Calculated properties

LiTaN2 (space group I4_1/amd); HSE06; computed min. direct gap 1.09 eV
Cs2BeB2O5 (space group Imm2); r²SCAN+rVV10; crystal density 3.69 g/cm³; energy relative to competing phases 148 meV/atom; cohesion energy 5.66 eV/atom
LiAgSe (space group P4/nmm); r²SCAN; net magnetic moment μ 0.0 μB/atom
LiYbO2 (space group I4_1/amd); GGA-PBEsol; f-electron excitation energy to the unoccupied bands in the Hubbard-I approximation 7.1 eV
MgTa2H4 (space group C2/m); r²SCAN; average volume per atom 9 A^3/atom
LiMgZr2 (space group R-3); r²SCAN+rVV10; crystal density 4.13 g/cm³; energy relative to competing phases 200 meV/atom; cohesion energy 3.68 eV/atom; electronic DOS g(EF) 0.58 per eV per atom
CdInCl3 (space group Pnma); r²SCAN+rVV10; K0 24 GPa
Eu3SnN (space group Pm-3m); r²SCAN; net magnetic moment μ 4.0 μB/atom
BaAs2 (space group Pc); GGA-PBE; crystal density 5.25 g/cm³; energy relative to competing phases 3 meV/atom; cohesion energy 3.42 eV/atom
Na3As (space group Fm-3m); DD-RSH-CAM with spin-orbit coupling; computed E_gap 1.1 eV
Cd(OH)2 (space group Pna21); r²SCAN+D3; crystal density 4.91 g/cm³; energy relative to competing phases 25 meV/atom; vs observed: Cd(OH)2 (hexagonal, P-3m1): density 4.79 g/cm³
Fe2Pd4GaSb (space group R-3m); r²SCAN; computed E_gap 0.0 eV
VIrSi (space group Pnma), no spin; r²SCAN; crystal density 11.01 g/cm³; cohesion energy 6.20 eV/atom; electronic DOS g(EF) 0.308 per eV per atom
K3BF6 (space group Fm-3m); HSE06; average volume per atom 14 A^3/atom
ReMn6Ir6 (space group P4/mmm); r²SCAN; average volume per atom 14 A^3/atom
Cd3ZnTe2Se2 (space group C2); HSE06; computed E_gap 1.6 eV
CsAlCl4 (space group P4/n); r²SCAN+rVV10; formation energy per atom -2.1 eV/atom
Cs2PdBr4 (space group C2/m); r²SCAN; formation energy per atom -1.4 eV/atom
Ni3AlB (space group Pm-3m); r²SCAN; formation energy per atom -0.3 eV/atom
CuNiS4 (space group P2_1/c); r²SCAN+rVV10; formation energy per atom -0.3 eV/atom
Rb3AlV2O8 (space group P-3m1); r²SCAN+rVV10; net magnetic moment μ 0.0 μB/atom
In3GaBr4 (space group Pm); r²SCAN+rVV10; net magnetic moment μ 0.0 μB/atom
K7Mn7Sb3O18 (space group P-1); r²SCAN+U; computed min. direct gap 1.68 eV
AgNiFeF6 (space group P4_2nm); r²SCAN+U; average volume per atom 13 A^3/atom